First-principles data

We ran HSE06 on r2SCAN geometries on an O atom (bonded to 1 In and 2 Ga at 1.88 to 2.10 Å) in amorphous InGaZnO4 generated with a cooling rate of 3 K/ps (quenched sample no. 5, free of defects) (remark: such values missed their lab check; a learned potential made the glass) and found that its C_Q(¹⁷O) is 6.21 MHz.